## YLuCl6 (yttrium lutetium chloride), S-for-Cl substitution (S_Cl) in a sheet, 1 of 24 replaced
PBEsol results
total magnetic moment per cell: 1 μB
highest spin magnetic moment among all atomic sites: 0.615 μB

## Sn3GeO8 [Cmmm], neutral Sn vacancy (V_Sn) (site 1 of 2), supercell of 24 atoms
PBE results
total magnetic moment per cell: 3.996 μB
highest spin magnetic moment among all atomic sites: 0.598 μB